Compound, Symmetry, Functional, Hyperbolic window width [eV], Average imaginary part of the interband relative permittivity (800–2500 nm)
Nb4Zn, Fmmm, DFT-r2SCAN, 0.00, 56
Zn3Ag2Ni, Cmmm, DFT-r2SCAN, 0.00, 15
Ru3Co, P-6m2, DFT-r2SCAN, 0.00, 58
Sn4InBa, Immm, DFT-r2SCAN, 0.00, 53
Al5Au3Sr2, Ibam, DFT-r2SCAN, 0.00, 33
Ag4Ca, I4/m, DFT-r2SCAN, 0.00, 25
Zr2Ir3Ga, P63/mmc, DFT-r2SCAN, 0.00, 47
PdRhSc2, P4/mmm, DFT-r2SCAN, 0.00, 26
Pd3Mg2Ca3, P63/mcm, DFT-r2SCAN, 0.00, 46
Mg4CaBa5, P4/mmm, DFT-r2SCAN, 0.00, 25
Zn2Ni4La, I4/mmm, DFT-r2SCAN, 0.00, 47
Pd2BaGe2, I4/mmm, DFT-r2SCAN, 0.00, 14
Sn2Au2Sr, I4/mmm, DFT-r2SCAN, 0.00, 26
Bi3AuSr, Pmn21, r2SCAN+rVV10, 0.00, 33
Ca6Au5In, Cmmm, DFT-r2SCAN, 0.00, 27
Sn2AlAu8, C2/m, DFT-r2SCAN, 0.00, 54